DFT results

loss of one H atom from adsorbed CH₃CH₂I to the Mo(110) surface, leaving CH₂CH₂I* and H*, at an oxygen precoverage of 10.7 atoms per nm², surface cell area 1.12 nm² | optB88-vdW//rev-vdW-DF2 (remark: the same calculation in rev-vdW-DF2 missed its lab check on clean surfaces' barriers; the layer has a lower arrangement that the search missed; the barrier may be too high, as the path starts above the reactants' lowest state; the layer rearranges into a higher form than its reference, and a lower one may exist; the clean surface's value is doubtful; further bonds break past the saddle) | transition-state destabilisation relative to the clean surface, both energies referenced to the gas (positive = less stable) 1.33 eV
the reaction HCOOH* → CHOH* + O* on Ir(211) precovered with 1.6 (MeCp) per nm², 1.82 nm² cell | r²SCAN+rVV10//rev-vdW-DF2 (remark: the same calculation in rev-vdW-DF2 missed its lab check on clean surfaces' barriers; the clean surface's cell may differ in width) | transition-state destabilisation relative to the clean surface, both energies referenced to the gas (positive = less stable) -0.04 eV
elementary step HCHO* → HCO* + H* over Ru(0001) in the presence of 1.3 adsorbed PhEt molecules per nm², 1.59 nm² cell, PhEt: ethylbenzene | RPBE//rev-vdW-DF2 (remark: the clean surface's cell may differ in width) | transition-state destabilisation relative to the clean surface, both energies referenced to the gas (positive = less stable) 0.02 eV
loss of one H atom from adsorbed H₂O₂ to the Rh(111) surface, leaving OOH* and H*, at an oxygen precoverage of 11.9 atoms per nm², surface cell area 1.01 nm² | RPBE//rev-vdW-DF2 (remark: the clean surface's value is doubtful) | transition-state destabilisation relative to the clean surface, both energies referenced to the gas (positive = less stable) 0.58 eV
the reaction Ni(CH2CHCH2)(Cp)* → Ni(cyclo[CCHCHCHCH])(CH2CHCH2)* + H* on Ni/Si-terminated NiSi(111) precovered with 2.6 N(CH3)2 per nm², 1.16 nm² cell | RPBE//rev-vdW-DF2 (remark: the barrier may be too high, as the path starts above the reactants' lowest state; the layer rearranges into a higher form than its reference, and a lower one may exist; it binds differently on the clean surface) | transition-state destabilisation relative to the clean surface, both energies referenced to the gas (positive = less stable) 1.71 eV
dissociation of adsorbed SiHCl₃ into adsorbed SiHCl₂ and Cl on Br-covered, Si-terminated tetragonal MoSi₂(112) (6.5 Br nm⁻²), surface cell area 1.24 nm² | RPBE//rev-vdW-DF2 (remark: the layer has a lower arrangement that the search missed; the barrier may be too high, as the path starts above the reactants' lowest state; the surface itself rearranges; counts from the reactant's rearranged layer; the top may be too high, as its layer is in a higher form than the reactant's; it binds differently on the clean surface) | transition-state destabilisation relative to the clean surface, both energies referenced to the gas (positive = less stable) 2.76 eV
reaction Ti(CH3CH(CH3)O)4* → Ti(CH3CH(CH3)O)3(CH3C(CH3)O)* + H* on Si-terminated C54-TiSi2(111) precovered with 3.3 N(CH3)2 per nm², surface cell area 1.82 nm² | r²SCAN+rVV10//rev-vdW-DF2 (remark: the same calculation in rev-vdW-DF2 missed its lab check on clean surfaces' barriers; it binds differently on the clean surface) | transition-state destabilisation relative to the clean surface, both energies referenced to the gas (positive = less stable) 1.78 eV
the reaction Ni(iPr-amd)2* → Ni(iPr-amd)* + iPr-amd* on Al/Ni-terminated NiAl(110) precovered with 21.9 Ni per nm², 1.64 nm² cell, iPr-amd: N,N'-diisopropylacetamidinate | r²SCAN+rVV10//rev-vdW-DF2 (remark: the same calculation in rev-vdW-DF2 missed its lab check on clean surfaces' barriers; the barrier may be far too high, as the path may not begin at the reactant's lowest pose; the surface itself rearranges; may include the slab's own magnetism; the program warned about an electronic state; the clean surface was searched harder than the layer; it binds differently on the clean surface) | transition-state destabilisation relative to the clean surface, both energies referenced to the gas (positive = less stable) -2.41 eV
reaction Al(CH3)3* → Al(CH3)2* + CH3* on Al-terminated RuAl(100) precovered with 1.2 (EtCp) per nm², surface cell area 1.61 nm² | RPBE//rev-vdW-DF2 (remark: the barrier may be too high, as the path starts above the reactants' lowest state; the saddle has no imaginary mode on a rigid slab; the layer rearranges into a higher form than its reference, and a lower one may exist; the search may have missed a lower arrangement of the layer; the clean surface's cell may differ in width) | transition-state destabilisation relative to the clean surface, both energies referenced to the gas (positive = less stable) 0.25 eV